Computed values

r2SCAN predicts that the gadolinium yttrium oxide GdY3O6 in Ia-3, no. 206 has a bulk modulus B0 of 148 GPa. r2SCAN+rVV10 gives ScSbO3 in R-3, no. 148 a bulk modulus B0 of 40 GPa. PBEsol predicts that the lithium nickel germanide LiNiGe in P4/nmm, no. 129 has a bulk modulus B0 of 47 GPa. r2SCAN+rVV10 gives Pb2Bi7Se in R3m a bulk modulus B0 of 33 GPa. r2SCAN predicts that SrAl4O7 in C2/c has a bulk modulus B0 of 114 GPa. r2SCAN gives LuB4 in P4/mbm a bulk modulus B0 of 187 GPa. r2SCAN gives the titanium copper boride Ti5Cu4B8 in Immm, no. 71 a bulk modulus B0 of 213 GPa. r2SCAN predicts that Cs4TeI2 in Cmmm, no. 65 has a bulk modulus B0 of 5 GPa. r2SCAN predicts that the zirconium beryllium boride Zr3BeB5 in P2/m, no. 10 has a bulk modulus B0 of 219 GPa. PBEsol predicts that ScTi3Zn4 in Im-3m has a bulk modulus B0 of 115 GPa. r2SCAN+rVV10 predicts that the cobalt scandium oxide CoSc3O6 in R-3, no. 148 has a bulk modulus B0 of 200 GPa. r2SCAN+rVV10 predicts that HfNH in R-3m, no. 166 has a bulk modulus B0 of 181 GPa. r2SCAN gives intermetallic NbW3 in R-3m, no. 166 a bulk modulus B0 of 281 GPa. r2SCAN+U predicts that the copper gold oxide CuAu2O4 in I4_1/a, no. 88 has a bulk modulus B0 of 126 GPa. r2SCAN gives intermetallic AcMgAl3 in I-4m2, no. 119 a bulk modulus B0 of 62 GPa. PBEsol gives TiPdSn in P-4m2 a bulk modulus B0 of 132 GPa. r2SCAN+U gives the dysprosium hafnium molybdenum oxide Dy4HfMo3O14 in R-3, no. 148 a bulk modulus B0 of 196 GPa. r2SCAN+rVV10 predicts that the barium copper oxide BaCu2O4 in Fmmm, no. 69 has a bulk modulus B0 of 72 GPa. r2SCAN+rVV10 predicts that InSbS in C2/m, no. 12 has a bulk modulus B0 of 20 GPa. PBEsol gives the lithium molybdenum nitride LiMo2N3 in R-3m, no. 166 a bulk modulus B0 of 217 GPa. r2SCAN gives Rb2CdZn2GeTe6 in P2_12_12_1, no. 19 a bulk modulus B0 of 27 GPa. r2SCAN+rVV10 gives BeGaBSe4 in I-4, no. 82 a bulk modulus B0 of 65 GPa. r2SCAN+rVV10 gives Rb2PbCdBr4Cl2 in P2_1/c, no. 14 a bulk modulus B0 of 26 GPa. r2SCAN gives BiAlTeO6 in P-31c, no. 163 a bulk modulus B0 of 155 GPa.